First-principles data

r2SCAN+rVV10 predicts that the reaction P=O + NH3 → P(NH2)-OH of one molecule with one P=O bond in Si32P4O74 model of phosphosilicate glass with one phosphorus atom per eight silicon atoms (at one 1.45 Å bond picked for a low transition state and for a low product, with the attacked P bonded to 4 O, and the double bond's O to 1 P, with the molecule beside it, before it reacts) (remark: the glass is a bond-switching model; other bonds change too) has a distance from the attacked P to the double bond's O of 1.45 Å, a distance from the attacked P to the molecule's N of 3.61 Å, a distance from the molecule's N to the transferred H of 1.03 Å and a distance from the double bond's O to the transferred H of 1.91 Å. r2SCAN+rVV10 predicts that the reaction P=O + HF → P(F)-OH of one molecule with one P=O bond in BPSG with an atomic ratio B:P:Si = 3:2:14 (modeled as Si28B6P4O75) (at one 1.45 Å bond picked as typical, with the attacked P bonded to O at 1.45, O at 1.54, O at 1.57 and O at 1.60 Å, and the double bond's O to 1 P, with the molecule beside it, before it reacts) (remark: the glass is a bond-switching model) has a distance from the attacked P to the double bond's O of 1.47 Å, a distance from the attacked P to the molecule's F of 2.85 Å, a distance from the molecule's F to the transferred H of 0.96 Å and a distance from the double bond's O to the transferred H of 1.70 Å.